Simulation summary

compound, symmetry, system, functional, remark, result
orthorhombic Cu2AgPS4, "Pmn21, orthorhombic", "P-site Mn (Mn_P), 1 out of 4", TM, -, net spin moment of the cell 2 μB; largest spin moment on one atom 2.271 μB
cubic AgCoMo6, "Pm-3, cubic", "neutral Ag-on-Co antisite (Ag_Co), periodic cell with 32 atoms", GGA-PBEsol, doubtful, net spin moment of the cell 1.319 μB; largest spin moment on one atom 0.307 μB
trigonal Al5GaP4As2, "P3m1, trigonal", "neutral Ga-on-P antisite (Ga_P) (site 1 of 4), periodic cell with 36 atoms", BEEF-vdW, "doubtful: the moment doesn't fit the electron count, so bands are partly filled on this k-mesh", net spin moment of the cell 1.75 μB; largest spin moment on one atom 0.292 μB
rhombohedral Al6C3N2, "R-3m, rhombohedral", "Al-site Sn (Sn_Al) (next to 1 C and 3 N), 1 out of 24", HSE, doubtful, net spin moment of the cell 0.500 μB; largest spin moment on one atom 0.016 μB
rhombohedral MoY6O12, "R-3, rhombohedral", "O-site P (P_O) (next to 4 Y), 1 out of 36", r²SCAN, -, net spin moment of the cell 1 μB
trigonal IrNaRbF6, "P312, trigonal", "neutral native Na interstitial (Na_i), periodic cell with 27 atoms", DFT-LDA, -, net spin moment of the cell 2 μB; largest spin moment on one atom 0.463 μB
triclinic MnTlLi2Br6, "P-1, triclinic", "neutral Br vacancy defect (Vac_Br) (site 3 of 3), periodic cell with 30 atoms", GGA-PBEsol, -, net spin moment of the cell 13 μB; largest spin moment on one atom 4.151 μB
cubic Li2O (lithia), "Fm-3m, cubic", "Li-site Mo (Mo_Li), 1 out of 32", r²SCAN, -, net spin moment of the cell 5 μB
BiInMn2O6, R3, "Mg substituting for Mn (site 1 of 2), 1 in 8", r²SCAN+rVV10, -, net spin moment of the cell 27 μB; largest spin moment on one atom 3.956 μB
In3Al3B2N8, Cmm2, "neutral N vacancy (site 4 of 4), 32-atom cell", DFT-LDA, "doubtful: the moment doesn't fit the electron count, so bands are partly filled on this k-mesh", net spin moment of the cell 0.510 μB; largest spin moment on one atom 0.054 μB
triclinic Na2SVO4F3, "P-1, triclinic", "neutral vanadium-on-S antisite, periodic cell with 44 atoms", GGA-PBEsol, -, net spin moment of the cell 7 μB; largest spin moment on one atom 1.517 μB
GaN (gallium(III) nitride), -, "Ga-site vanadium, 1 out of 24", r²SCAN+D3(BJ)-ATM, -, net spin moment of the cell 2 μB; largest spin moment on one atom 1.579 μB